HSE06 hybrid DFT gives a neutral Sn vacancy (6-fold site) in LaIr6Sn4 (space group P-6m2) (33-atom cell) an average DOS within approximately ±0.4 eV of the Fermi level of 0.421 states/eV per atom.

r²SCAN+rVV10 predicts that CoTa6C3S6 (space group C2/m, No. 12) has an average DOS within approximately ±0.4 eV of the Fermi level of 0.275 states/eV per atom, a near-EF spin polarization of -9.54 % and a largest single-site spin moment (m_max) of 1.790 μB.

BEEF-vdW gives WMo7N8 (space group C2/m, No. 12) an average DOS within approximately ±0.4 eV of the Fermi level of 0.404 states/eV per atom.

DFT (PBEsol) predicts that v_Ni× (site 1 of 2) in Ni6TaHf (space group P-6m2, No. 187) (24-atom cell) has an average DOS within approximately ±0.4 eV of the Fermi level of 0.473 states/eV per atom.

AM05 predicts that Hf substituting for Zr (site 2 of 3) in Zr2S3 (space group R-3) (1 in 16) has an average DOS within approximately ±0.4 eV of the Fermi level of 0.451 states/eV per atom.

DFT (PBEsol) gives Pb_Pd in Pd2Ta (space group Immm, No. 71) (1 in 18) an average DOS within approximately ±0.4 eV of the Fermi level of 0.532 states/eV per atom.

HISS predicts that Y2PdAg (space group Fm-3m) has an average DOS within approximately ±0.4 eV of the Fermi level of 0.547 states/eV per atom.

vdW-DF2 predicts that Y6LiCu11Sn3Ge9 (space group P2) has an average DOS within approximately ±0.4 eV of the Fermi level of 0.331 states/eV per atom.